Calculated properties

| crystal | system | method | remark | NQCC C_Q for Ga-71 [MHz] | η (EFG) |
|---|---|---|---|---|---|
| non-crystalline InGaZnO₄ formed by cooling at 270 kelvin per picosecond | Ga atom (bonded to 4 O at 1.83 to 1.89 Å), defect-free, melt-quenched sample 1 | r²SCAN | such values missed their lab check; a learned potential made the glass; the sign means little, as η is near 1 | 12.8 | 0.90 |
| a-Ga₂O₃ | Ga atom (bonded to 5 O; to 4 O without the defect; 3.36 Å from the defect) at an O vacancy (charge +2; the missing O was bonded to 3 Ga; nearest metals Ga at 2.0 Å, Ga at 2.1 Å, Ga at 2.7 Å, Ga at 3.0 Å and Ga at 3.0 Å) | r²SCAN | such values missed their lab check; a learned potential made the glass | 9.5 | 0.68 |